DFT results

r2SCAN+rVV10 shifted to the HSE06 gap run on TlBiCl4 (C2/c) finished: direct-transition absorption onset at α = 1 × 10⁴ cm⁻¹ = 4.27 eV, computed blueshift of the absorption onset from the bandgap = 0.24 eV, direct-transition absorption onset at α = 10 × 10⁴ cm⁻¹ = 4.55 eV, α_direct at λ = 589 nm = 0.00 per μm, photovoltaic efficiency limit of a 0.5 μm film from direct optical transitions = 0.0 %
r2SCAN+rVV10 shifted to the HSE06 gap run on C15H15FN4O4 (P-1) finished: direct-transition absorption onset at α = 1 × 10⁴ cm⁻¹ = 4.11 eV, computed blueshift of the absorption onset from the bandgap = 0.04 eV, direct-transition absorption onset at α = 10 × 10⁴ cm⁻¹ = 4.57 eV, α_direct at λ = 589 nm = 0.00 per μm, photovoltaic efficiency limit of a 0.5 μm film from direct optical transitions = 0.0 %
r2SCAN shifted to the HSE06 gap run on Li3PbF7 (Cm) finished: direct-transition absorption onset at α = 1 × 10⁴ cm⁻¹ = 5.15 eV, computed blueshift of the absorption onset from the bandgap = 0.26 eV, direct-transition absorption onset at α = 10 × 10⁴ cm⁻¹ = 5.58 eV, α_direct at λ = 589 nm = 0.00 per μm, photovoltaic efficiency limit of a 0.5 μm film from direct optical transitions = 0.0 %
r2SCAN+U+rVV10 shifted to the HSE06 gap run on Sr3Fe2O5Br2 (I4/mmm) finished: direct-transition absorption onset at α = 1 × 10⁴ cm⁻¹ = 3.87 eV, computed blueshift of the absorption onset from the bandgap = 0.20 eV, direct-transition absorption onset at α = 10 × 10⁴ cm⁻¹ = 4.02 eV, α_direct at λ = 589 nm = 0.00 per μm, photovoltaic efficiency limit of a 0.5 μm film from direct optical transitions = 0.2 %
r2SCAN shifted to the HSE06 gap run on Ho2O2S (P-3m1) (remark: 4f levels left out) finished: direct-transition absorption onset at α = 1 × 10⁴ cm⁻¹ = 4.79 eV, computed blueshift of the absorption onset from the bandgap = 0.67 eV, direct-transition absorption onset at α = 10 × 10⁴ cm⁻¹ = 5.56 eV, α_direct at λ = 589 nm = 0.00 per μm, photovoltaic efficiency limit of a 0.5 μm film from direct optical transitions = 0.0 %
r2SCAN shifted to the HSE06 gap+SOC run on RbPbScBr6 (P-31c) finished: direct-transition absorption onset at α = 1 × 10⁴ cm⁻¹ = 4.07 eV, computed blueshift of the absorption onset from the bandgap = 0.00 eV, direct-transition absorption onset at α = 10 × 10⁴ cm⁻¹ = 4.07 eV, α_direct at λ = 589 nm = 0.00 per μm, photovoltaic efficiency limit of a 0.5 μm film from direct optical transitions = 0.0 %
r2SCAN shifted to the HSE06 gap+SOC run on CaH2At2 (C2/m) finished: direct-transition absorption onset at α = 1 × 10⁴ cm⁻¹ = 3.69 eV, computed blueshift of the absorption onset from the bandgap = 0.23 eV, direct-transition absorption onset at α = 10 × 10⁴ cm⁻¹ = 4.03 eV, α_direct at λ = 589 nm = 0.00 per μm, photovoltaic efficiency limit of a 0.5 μm film from direct optical transitions = 0.5 %
r2SCAN+rVV10 shifted to the HSE06 gap run on CsAgPuCl5 (C2/c) finished: direct-transition absorption onset at α = 1 × 10⁴ cm⁻¹ = 3.58 eV, computed blueshift of the absorption onset from the bandgap = 0.13 eV, direct-transition absorption onset at α = 10 × 10⁴ cm⁻¹ = 6.01 eV, α_direct at λ = 589 nm = 0.00 per μm, photovoltaic efficiency limit of a 0.5 μm film from direct optical transitions = 0.7 %
r2SCAN shifted to the HSE06 gap run on zirconium phosphate sulfate (Pc) finished: direct-transition absorption onset at α = 1 × 10⁴ cm⁻¹ = 6.29 eV, computed blueshift of the absorption onset from the bandgap = 0.06 eV, direct-transition absorption onset at α = 10 × 10⁴ cm⁻¹ = 6.44 eV, α_direct at λ = 589 nm = 0.00 per μm, photovoltaic efficiency limit of a 0.5 μm film from direct optical transitions = 0.0 %
r2SCAN+rVV10 shifted to the HSE06 gap run on CaMgP2Se6 (R3) finished: direct-transition absorption onset at α = 1 × 10⁴ cm⁻¹ = 3.39 eV, computed blueshift of the absorption onset from the bandgap = 0.31 eV, direct-transition absorption onset at α = 10 × 10⁴ cm⁻¹ = 3.76 eV, α_direct at λ = 589 nm = 0.00 per μm, photovoltaic efficiency limit of a 0.5 μm film from direct optical transitions = 2.1 %
r2SCAN+rVV10 shifted to the HSE06 gap run on C9H14GdN3O10 (P-1) finished: direct-transition absorption onset at α = 1 × 10⁴ cm⁻¹ = 6.37 eV, computed blueshift of the absorption onset from the bandgap = 0.08 eV, direct-transition absorption onset at α = 10 × 10⁴ cm⁻¹ = 6.78 eV, α_direct at λ = 589 nm = 0.00 per μm, photovoltaic efficiency limit of a 0.5 μm film from direct optical transitions = 0.0 %
r2SCAN+rVV10 shifted to the HSE06 gap run on AuTeCl7 (P-1) finished: direct-transition absorption onset at α = 1 × 10⁴ cm⁻¹ = 2.87 eV, computed blueshift of the absorption onset from the bandgap = 0.25 eV, direct-transition absorption onset at α = 10 × 10⁴ cm⁻¹ = 3.54 eV, α_direct at λ = 589 nm = 0.00 per μm, photovoltaic efficiency limit of a 0.5 μm film from direct optical transitions = 5.5 %
r2SCAN+rVV10 shifted to the HSE06 gap run on Pu(IO3)4 (P42/n) finished: direct-transition absorption onset at α = 1 × 10⁴ cm⁻¹ = 3.56 eV, computed blueshift of the absorption onset from the bandgap = 0.30 eV, direct-transition absorption onset at α = 10 × 10⁴ cm⁻¹ = 5.22 eV, α_direct at λ = 589 nm = 0.00 per μm, photovoltaic efficiency limit of a 0.5 μm film from direct optical transitions = 0.8 %
r2SCAN+U shifted to the HSE06 gap run on Ba2CaCr2F14 (P2/c) finished: direct-transition absorption onset at α = 1 × 10⁴ cm⁻¹ = 2.98 eV, computed blueshift of the absorption onset from the bandgap = 0.04 eV, direct-transition absorption onset at α = 10 × 10⁴ cm⁻¹ = 5.33 eV, α_direct at λ = 589 nm = 0.00 per μm, photovoltaic efficiency limit of a 0.5 μm film from direct optical transitions = 3.5 %
r2SCAN+rVV10 shifted to the HSE06 gap run on SnSbF5 (Pbcm) finished: direct-transition absorption onset at α = 1 × 10⁴ cm⁻¹ = 5.42 eV, computed blueshift of the absorption onset from the bandgap = 0.15 eV, direct-transition absorption onset at α = 10 × 10⁴ cm⁻¹ = 5.61 eV, α_direct at λ = 589 nm = 0.00 per μm, photovoltaic efficiency limit of a 0.5 μm film from direct optical transitions = 0.0 %
r2SCAN+rVV10 shifted to the HSE06 gap run on Rb2B2S5 (Pnma) finished: direct-transition absorption onset at α = 1 × 10⁴ cm⁻¹ = 3.95 eV, computed blueshift of the absorption onset from the bandgap = 0.03 eV, direct-transition absorption onset at α = 10 × 10⁴ cm⁻¹ = 4.17 eV, α_direct at λ = 589 nm = 0.00 per μm, photovoltaic efficiency limit of a 0.5 μm film from direct optical transitions = 0.0 %
r2SCAN+rVV10 shifted to the HSE06 gap run on C24H20Cd2Cl2N12O2 (P-1) finished: direct-transition absorption onset at α = 1 × 10⁴ cm⁻¹ = 2.81 eV, computed blueshift of the absorption onset from the bandgap = 0.00 eV, direct-transition absorption onset at α = 10 × 10⁴ cm⁻¹ = 3.47 eV, α_direct at λ = 589 nm = 0.00 per μm, photovoltaic efficiency limit of a 0.5 μm film from direct optical transitions = 6.8 %
r2SCAN+rVV10 shifted to the HSE06 gap run on C2H7IN6 (Pna2_1) finished: direct-transition absorption onset at α = 1 × 10⁴ cm⁻¹ = 4.32 eV, computed blueshift of the absorption onset from the bandgap = 0.21 eV, direct-transition absorption onset at α = 10 × 10⁴ cm⁻¹ = 5.38 eV, α_direct at λ = 589 nm = 0.00 per μm, photovoltaic efficiency limit of a 0.5 μm film from direct optical transitions = 0.0 %
r2SCAN shifted to the HSE06 gap run on NaScNp2O8 (Cmmm) finished: direct-transition absorption onset at α = 1 × 10⁴ cm⁻¹ = 3.84 eV, computed blueshift of the absorption onset from the bandgap = 0.71 eV, direct-transition absorption onset at α = 10 × 10⁴ cm⁻¹ = 4.20 eV, α_direct at λ = 589 nm = 0.00 per μm, photovoltaic efficiency limit of a 0.5 μm film from direct optical transitions = 0.7 %
r2SCAN+U+rVV10 shifted to the HSE06 gap run on K2MnVBr6 (P21/c) finished: direct-transition absorption onset at α = 1 × 10⁴ cm⁻¹ = 3.75 eV, computed blueshift of the absorption onset from the bandgap = 0.32 eV, direct-transition absorption onset at α = 10 × 10⁴ cm⁻¹ = 5.09 eV, α_direct at λ = 589 nm = 0.00 per μm, photovoltaic efficiency limit of a 0.5 μm film from direct optical transitions = 0.4 %
r2SCAN+rVV10 shifted to the HSE06 gap run on (H3O)2GeF6·2H2O (P21/c) finished: direct-transition absorption onset at α = 1 × 10⁴ cm⁻¹ = 8.55 eV, computed blueshift of the absorption onset from the bandgap = 0.65 eV, direct-transition absorption onset at α = 10 × 10⁴ cm⁻¹ = 9.38 eV, α_direct at λ = 589 nm = 0.00 per μm, photovoltaic efficiency limit of a 0.5 μm film from direct optical transitions = 0.0 %
r2SCAN shifted to the HSE06 gap+SOC run on CsPbPO4 (Pnma) finished: direct-transition absorption onset at α = 1 × 10⁴ cm⁻¹ = 4.78 eV, computed blueshift of the absorption onset from the bandgap = 0.10 eV, direct-transition absorption onset at α = 10 × 10⁴ cm⁻¹ = 4.95 eV, α_direct at λ = 589 nm = 0.00 per μm, photovoltaic efficiency limit of a 0.5 μm film from direct optical transitions = 0.0 %
r2SCAN+rVV10 shifted to the HSE06 gap run on C12H34B12N4 (P-1) finished: direct-transition absorption onset at α = 1 × 10⁴ cm⁻¹ = 5.84 eV, computed blueshift of the absorption onset from the bandgap = 0.04 eV, direct-transition absorption onset at α = 10 × 10⁴ cm⁻¹ = 5.87 eV, α_direct at λ = 589 nm = 0.00 per μm, photovoltaic efficiency limit of a 0.5 μm film from direct optical transitions = 0.0 %
r2SCAN+rVV10 shifted to the HSE06 gap run on C11H10Cl2N2O9 (P2_12_12) finished: direct-transition absorption onset at α = 1 × 10⁴ cm⁻¹ = 4.47 eV, computed blueshift of the absorption onset from the bandgap = 0.02 eV, direct-transition absorption onset at α = 10 × 10⁴ cm⁻¹ = 4.97 eV, α_direct at λ = 589 nm = 0.00 per μm, photovoltaic efficiency limit of a 0.5 μm film from direct optical transitions = 0.0 %